| compound | system | theory | remark | core-level As 3d binding-energy shift (relative to the perfect crystal) [eV] |
|---|---|---|---|---|
| GaAs | H-Ga pair (H_{i}–Ga_{As}), charge -1, atom: As with 4 Ga at 2.42 to 2.45 Å, 3.9 Å from the defect | HSE06 ΔSCF on r2SCAN geometries | such values missed their lab check; one k-point can split like atoms by about 0.3 eV | -0.38 |